reaction Al(N(CH3)2)(CH3)2* → Al(CH3)2* + N(CH3)2* on Mo(321) by r²SCAN+rVV10//rev-vdW-DF2 (remark: this method puts whole depositions too far uphill) → ΔEr (each adsorbed species calculated separately) -0.65 eV
amorphous multicomponent oxide with In, Ga and Zn cations in a mole ratio of 10:1:1, In atom (neighbours O at 2.08, 2.08, 2.09, 2.20 and 2.21 Å; nearest metal Zn at 3.02 Å; 4.16 Å from the defect) at an O vacancy (charge +1; the missing O was bonded to 2 Ga and 1 Zn; nearest metals Ga at 1.8 Å, Ga at 1.9 Å, Zn at 2.1 Å, Ga at 3.2 Å and In at 3.5 Å) by r2SCAN (remark: not checked against measurements; a learned potential made the glass; it may ionize in a larger cell; this method's Ga and In couplings were 30 to 70% too small in two measured radicals; the isotropic part lacks core polarization; this form is never the stable one in HSE06) → ¹¹⁵In hyperfine tensor average (Axx + Ayy + Azz)/3 164 MHz, smallest-magnitude eigenvalue of the In-115 hyperfine matrix 159 MHz, ¹¹⁵In hyperfine coupling tensor principal component (intermediate in magnitude) 159 MHz, largest-magnitude principal value of the ¹¹⁵In hyperfine tensor 172 MHz
Ir(CH2CHCH2)(CO)3 + HCl → IrH(CH2CHCH2)Cl(CO)3 (gas phase, oxidative addition) by transition-state theory with Eckart tunneling on PBE0-D3(BJ)//ωB97X-D3(BJ) (remark: the same calculation in ωB97M-V missed its lab check on rates; may be far slower at low pressure) → common logarithm of the high-pressure limiting rate coefficient in cm³ molecule⁻¹ s⁻¹ at 100 °C -26.3, common logarithm of the high-pressure limiting rate coefficient in cm³ molecule⁻¹ s⁻¹ at 200 °C -23.4, common logarithm of the high-pressure limiting rate coefficient in cm³ molecule⁻¹ s⁻¹ at 300 °C -21.5, common logarithm of the high-pressure limiting rate coefficient in cm³ molecule⁻¹ s⁻¹ at 400 °C -20.2
monoclinic (P21/c) HfO2 with Si on 3.12% of the cation sites and Ti on 3.12% of the cation sites, stress-free, one quasi-random Hf30SiTiO64 cell by PBEsol → mean static dielectric constant at fixed strain 19.0, smallest principal static relative permittivity, strain-clamped 15.9, ε2^S (static, ε1^S ≤ ε2^S ≤ ε3^S, principal values) 19.2, largest principal static dielectric constant at fixed strain 21.9
aq. reaction forming Hf(OH)3(NH2) plus Hf(OH)4 from NH3 plus Hf(OH)3(OHf(OH)3), 1 mol dm⁻³ in pure water, undissociated forms, no explicit solvent by ωB97M-V/C-PCM//B3LYP-D4 (remark: checked against only a few measurements) → ΔG of reaction (25 °C) 99.2 kJ mol⁻¹
(101)-oriented α-cristobalite SiO2 with a single-silanol surface concentration of 4.9 × 10¹⁴ cm⁻², C atom (in C4H13MoN2; bonded to 3 H and N; 2.5 Å above the adsorbate-free surface's top heavy atom; one of 2 alike) of the adsorbed product of the step O-Mo(NMe2)3* → O-MoH(NMe2)2* + MeN=CH2 (earlier: Mo(NMe2)4 binds at O-H and loses NMe2 as HNMe2), 0.61 nm⁻² coverage by r²SCAN ΔSCF on r²SCAN+rVV10 geometries (remark: its lab check passed, but had no case like this; not fully relaxed in its magnetic state; the product may have lower forms) → C 1s XPS binding energy referred to the vacuum level of the surface before adsorption and calibrated to a single measured peak 291.53 eV
O-covered Cu(100) at a coverage of 15.8 O atoms/nm², starting from the clean surface, 1.01 nm² surface cell by r²SCAN+rVV10 (remark: a rebuilt layer, which a real surface needn't reach; r2SCAN+rVV10's magnetism here may be an artefact) → no. of broken back bonds (whole cell) 48
gaseous GeMe2(SiH3), name: dimethyl(silyl)germanium by ωB97M-V//ωB97X-D3(BJ) → Ge(4p) character of the attached electron's orbital at the anion's equilibrium geometry 57 %, Ge(4s) character of the attached electron's orbital at the anion's equilibrium geometry 18 %, H(1s) character of the attached electron's orbital at the anion's equilibrium geometry 9 %, C(2p) character of the attached electron's orbital at the anion's equilibrium geometry 5 %, Si(3p) character of the attached electron's orbital at the anion's equilibrium geometry 5 %, √⟨r²⟩ of the excess-electron orbital at the anion's equilibrium structure 2.0 angstrom
Mo2N(001) slab (β phase, Mo/N termination) with MoBr adsorbed by r²SCAN+rVV10//rev-vdW-DF2 (remark: the same calculation in rev-vdW-DF2 missed its lab check) → formation energy w.r.t. Mo(s) + HBr(g) + H2(g) -0.51 eV
HF adsorbed at the fluorinated (10-10) face of wurtzite ZnO, 11.9 F per square nanometre, molecularly adsorbed at 0.75 per nm² by HSE06-D3//r²SCAN+rVV10 (remark: not checked against measurements; the surface is metastable, as it has a lower form; at best metastable, as a reacted form is lower in r2SCAN+rVV10) → electronic adsorption energy ΔE_ads, exothermic negative -0.43 eV
bare W(110), bis(diethylamino)silane adsorbed, 1.13 nm² cell by transition-state theory on rev-vdW-DF2//r²SCAN+rVV10 (remark: this method missed its lab check on desorption; crowded by its periodic images) → Arrhenius activation energy of molecular desorption at 250 °C 3.48 eV, 150 °C rate constant for desorption as the intact molecule, as log10(k/s⁻¹) -20.7, 250 °C rate constant for desorption as the intact molecule, as log10(k/s⁻¹) -12.7, 350 °C rate constant for desorption as the intact molecule, as log10(k/s⁻¹) -7.4, 450 °C rate constant for desorption as the intact molecule, as log10(k/s⁻¹) -3.5
cubic BAs, hydrogen substitutional on arsenic (H_As), q = -1, spin 1/2, with off-center relaxation of H, defects at 1×10²⁶ m⁻³, phonon-electron scattering omitted by HSE06 (partly with r²SCAN force constants) + T-matrix and Boltzmann transport (remark: the same calculation in r2SCAN missed its lab check on dopants that give free carriers; leaves out scattering by the defect's spin or reorientation) → lattice thermal conductivity at 300 K with defect scattering from the mass difference only 227 W m-1 K-1, lattice thermal conductivity at 300 K with defect scattering from force-constant changes only 101 W m-1 K-1
gaseous SiF(OH)2, name: fluorodihydroxosilicon by PBE0-D3(BJ)//ωB97X-D3(BJ) (remark: not checked against measurements) → vertical ionisation energy (VIE) 9.04 eV, adiabatic ionisation energy 7.54 eV, vertical electron affinity EA_v 0.83 eV, EA (adiabatic) 1.52 eV, anion vertical detachment energy 2.48 eV
alpha-Al2O3, oxygen vacancies, q = +2, defect density 1×10²⁰ cm⁻³, without phonon-carrier scattering by HSE06 (partly with r²SCAN force constants) + T-matrix and Boltzmann transport (remark: the same calculation in r2SCAN missed its lab check on dopants that give free carriers; the defect's scattering is probably a little low; a lower structure may have been missed; this charge state may not be the stable one) → lattice thermal conductivity perpendicular to the c axis at 300 K 30.8 W m-1 K-1, κph(300 K) along c 31.8 W m-1 K-1
gas-phase fragmentation of TiH⁺ to H⁺ and neutral Ti by ωB97M-V//ωB97X-D3(BJ) (remark: not checked against measurements; a ground state's spin is unsure) → D(0 K) 9.22 eV
gas-phase dissociation InMeBr⁺ → InMe⁺ + Br by ωB97M-V//ωB97X-D3(BJ) (remark: not checked against measurements) → D(0 K) 2.79 eV
gas-phase ion-pair formation e⁻ + InMe(NEtMe) → InMe⁻ + NEtMe⁺ (rearranged) + e⁻ by CCSD(T)//ωB97X-D3(BJ) (remark: not checked against measurements) → thermochemical onset at 0 K 6.16 eV
gas-phase reaction Mo(CO)5(PF3) → Mo(CO)5 + PF3 by ωB97M-V//PBE0-D3(BJ) (remark: this method missed its lab check) → DH_298 (bond dissociation enthalpy) 154.9 kJ mol⁻¹, ΔGr at 298 K and 1 bar 110 kJ mol⁻¹, ΔGr at 500 K and 1 bar 77 kJ mol⁻¹, ΔGr at 700 K and 1 bar 44 kJ mol⁻¹
amorphous multicomponent oxide with In, Ga and Zn cations in a mole ratio of 2:2:1, O atom (bonded to 1 In, 1 Ga and 1 Zn at 1.87 to 2.15 Å), quenched, defect-free, sample ID 8 by r²SCAN with semicore states (remark: such values missed their lab check; a learned potential made the glass) → ¹⁷O quadrupolar coupling constant C_Q 4.97 MHz
Si(001)-2×1 with adsorbed H on all spectator sites, band of the antisymmetric Ge-H stretch of GeH3 bonded to Si (mixed with the antisymmetric Ge-H stretch of GeH3 bonded to Ge; 2 modes per cell) at the reacting site after the step Ge2H6(g) → GeH3* + GeH3* (at neighbouring atoms of two dimers in one row (bare Si and bare Ge)), cell area 2.4 nm² by rev-vdW-DF2 (remark: the product may have lower forms) → intensity-weighted harmonic frequency ΣI_iω_i/ΣI_i 2064 cm⁻¹
rutile-phase TiO2, (111) film at +1% biaxial strain, space group C2, the ideal rutile cell's axes a ≤ b, single domain at 0 K and fixed strain by PBEsol (remark: the same calculation in r2SCAN+rVV10 missed its lab check; undoped rutile TiO2 comes out much too soft) → smallest principal static dielectric constant εs,min 183, middle eigenvalue of the static dielectric tensor 223, max. principal static k-value 820
CHC(ads) on Ir(111), surface cell area 1.03 nm² by r²SCAN+rVV10//rev-vdW-DF2 (remark: the surface itself rearranges; at best metastable in rev-vdW-DF2; lies above a mixture of thinner and denser layers in rev-vdW-DF2) → E_form per adsorbate (mean, 7.8 nm⁻², reference states CH4(g), H2(g)) 3.55 eV
Sc in place of one Si atom 0.3 Å below the Ni/Si-terminated NiSi(111) surface, axes b < a < c by BEEF-vdW on rescaled rev-vdW-DF2 geometries (remark: the same calculation in rev-vdW-DF2 missed its lab check on pure metals) → ΔE_sub (Sc from Sc(s), Si to Si(s)) -1.08 eV, segregation energy relative to the equivalent site 4.9 Å below the surface (negative if this site is favored) -1.05 eV
rhombohedral AlF3, interstitial carbon (C_i) by DD-RSH-CAM → shortest C–F separation, defect charge +2 1.31 angstrom, shortest C–F separation, defect charge +1 1.19 angstrom, shortest C–F separation, defect charge 0 1.28 angstrom, shortest C–F separation, defect charge -1 1.39 angstrom, shortest C–F separation, defect charge -2 1.70 angstrom
Tl2Sr [P6_3/mmc], r²SCAN geometry by r²SCAN + SOC + Boltzmann transport with a constant relaxation time (remark: the same calculation in r2SCAN missed its lab check on Hall coefficients for a constant mean free path) → ordinary RH at 295 K (H ∥ a, low-field limit, negative if electron-like) -47.0 ×10⁻¹⁰ m³/C, low-field ordinary Hall coeff. (295 K, B ∥ c, n-type negative) -37.2 ×10⁻¹⁰ m³/C, orientation-averaged normal Hall coefficient at 295 K (low field, negative for n-type conduction) -43.7 ×10⁻¹⁰ m³/C
adsorbate-free Ru(0001), band of the rock of NH2 bonded to two Ru (one mode per cell) at the reacting site after the step NH3 → NH2* + H* (NH3 dissociates at a bond to H), cell area 1.0 nm² by PBEsol (remark: such values missed their lab check in r2SCAN+rVV10; the product may have lower forms) → harmonic frequency ω 630 cm⁻¹
zinc-blende GaAs [F-43m], N on As's site, neutral by r2SCAN → off-centre shift of nitrogen relative to the lattice site 0.00 angstrom
hydroxylated monoclinic HfO2(-111), with 2.3 terminal OH and 2.3 bridging OH per nm², surface O atom (bonded to 3 Hf, and to O of the adsorbate; 1.3 Å below the adsorbate-free surface's top heavy atom) beside adsorbed atomic O, coverage 0.76 per nm² by r²SCAN+rVV10 → shortest O-Hf bond distance 2.24 angstrom, longest O-Hf bond distance 2.27 angstrom, distance from O to the bonded O atom of the adsorbate 1.48 angstrom
the gas-phase reaction SrEt2 → SrEt + Et by a collision-limit estimate on CCSD(T)//PBE0-D3(BJ) (remark: not checked against measurements) → upper-bound log10 k(p→∞) at 200 °C, with k in s⁻¹ -0.8, upper-bound log10 k(p→∞) at 300 °C, with k in s⁻¹ 2.6, upper-bound log10 k(p→∞) at 400 °C, with k in s⁻¹ 5.0
Si(001)-(2×1)-H surface with SB steps (rebonded), reaction H* + H* → H2(g) (recombinative desorption) at the two atoms of the upper terrace's last dimer (Ge-H and Ge-H), 4.73 nm² surface cell by r²SCAN+rVV10 (remark: not checked against measurements) → reaction energy to the separated products 1.48 eV, ΔE_rxn (adsorbed products, before desorption) 1.43 eV, energy needed to release the adsorbed product into the gas phase 0.05 eV
adsorbed SiBr3Cl on the Mo–Si-terminated t-MoSi2(110) surface (t = tetragonal) by rev-vdW-DF2 (remark: this method missed its lab check on binding energies) → G_ads (harmonic), 10 Pa, 200 °C -1.18 eV, G_ads (harmonic), 10 Pa, 300 °C -0.92 eV, G_ads (harmonic), 10 Pa, 400 °C -0.66 eV
O-site N dopant in a-InGaZnO4 (3 K/ps quench), at an O site with original bond lengths of 1.84 and 1.86 Å (Ga–O) and 2.20 Å (In–O), EF at the CBM, relative to ½N2 and ½O2 by r2SCAN (remark: a learned potential made the glass; not checked against measurements, and a related check on crystals missed; one site in one model; includes a lasting rearrangement of the glass) → E_form, charge state +1 5.74 eV